r2SCAN predicts that Ti5Si3 (I4/mcm) has a mean Bader effective charge Q_B of Ti of 1.07 e and a mean Bader effective charge Q_B of Si of -1.78 e.
r2SCAN gives Au1 La1 Pd1 Y1 (Amm2) a mean Bader effective charge Q_B of La of 1.45 e, a mean Bader effective charge Q_B of Y of 1.67 e, a mean Bader effective charge Q_B of Pd of -1.49 e and a mean Bader effective charge Q_B of Au of -1.63 e.
r2SCAN gives Hf1 Sn4 Zr1 (Amm2) a mean Bader effective charge Q_B of Hf of 1.29 e, a mean Bader effective charge Q_B of Zr of 1.27 e and a mean Bader effective charge Q_B of Sn of -0.64 e.
r2SCAN predicts that Al1 Ni1 Ru1 Zr1 (F-43m) has a mean Bader effective charge Q_B of Zr of 1.56 e, a mean Bader effective charge Q_B of Ni of -0.92 e, a mean Bader effective charge Q_B of Ru of -2.07 e and a mean Bader effective charge Q_B of Al of 1.43 e.
r2SCAN+rVV10 predicts that Ge1 Se4 Tl2 Zn1 (I-42m) has a mean Bader effective charge Q_B of Tl of 0.57 e, a mean Bader effective charge Q_B of Zn of 0.82 e, a mean Bader effective charge Q_B of Ge of 1.02 e and a mean Bader effective charge Q_B of Se of -0.75 e.
r2SCAN gives Na3PaF7 (Cm) a mean Bader effective charge Q_B of Na of 0.91 e, a mean Bader effective charge Q_B of Pa of 2.90 e and a mean Bader effective charge Q_B of F of -0.81 e.
r2SCAN+U+rVV10 gives iron trichloride (P312) a mean Bader effective charge Q_B of Fe of 1.68 e and a mean Bader effective charge Q_B of Cl of -0.56 e.
r2SCAN predicts that Al2 Cu1 La1 Rh1 (P4/nmm) has a mean Bader effective charge Q_B of La of 1.50 e, a mean Bader effective charge Q_B of Rh of -1.93 e, a mean Bader effective charge Q_B of Cu of -2.00 e and a mean Bader effective charge Q_B of Al of 1.21 e.
r2SCAN predicts that Sc4CSeS2 (P2/m) has a mean Bader effective charge Q_B of Sc of 1.68 e, a mean Bader effective charge Q_B of C of -2.28 e, a mean Bader effective charge Q_B of Se of -1.43 e and a mean Bader effective charge Q_B of S of -1.51 e.
r2SCAN gives Eu2Pt4AlSi3 (P-4m2) a mean Bader effective charge Q_B of Eu of 1.44 e, a mean Bader effective charge Q_B of Pt of -1.77 e, a mean Bader effective charge Q_B of Al of 1.93 e and a mean Bader effective charge Q_B of Si of 0.75 e.
r2SCAN predicts that Ce1 Cu2 S4 Tl2 (C2/m) has a mean Bader effective charge Q_B of Tl of 0.63 e, a mean Bader effective charge Q_B of Ce of 1.90 e, a mean Bader effective charge Q_B of Cu of 0.49 e and a mean Bader effective charge Q_B of S of -1.03 e.
r2SCAN gives Au1 In1 P2 (C2/m) a mean Bader effective charge Q_B of Au of -0.47 e, a mean Bader effective charge Q_B of In of 0.74 e and a mean Bader effective charge Q_B of P of -0.14 e.
r2SCAN+rVV10 predicts that Cs2Sc2Sb2S (I4/mmm) has a mean Bader effective charge Q_B of Cs of 0.69 e, a mean Bader effective charge Q_B of Sc of 1.64 e, a mean Bader effective charge Q_B of Sb of -1.60 e and a mean Bader effective charge Q_B of S of -1.46 e.
r2SCAN+rVV10 predicts that Ce1 P2 Se6 Tl1 (P21/c) has a mean Bader effective charge Q_B of Tl of 0.61 e, a mean Bader effective charge Q_B of Ce of 1.84 e, a mean Bader effective charge Q_B of P of 0.41 e and a mean Bader effective charge Q_B of Se of -0.55 e.
r2SCAN predicts that Ga6 Ge1 In12 (R-3) has a mean Bader effective charge Q_B of In of 0.08 e, a mean Bader effective charge Q_B of Ga of -0.10 e and a mean Bader effective charge Q_B of Ge of -0.35 e.
r2SCAN gives Ba1 F8 Sr1 Zn2 (I-4) a mean Bader effective charge Q_B of Ba of 1.73 e, a mean Bader effective charge Q_B of Sr of 1.74 e, a mean Bader effective charge Q_B of Zn of 1.48 e and a mean Bader effective charge Q_B of F of -0.80 e.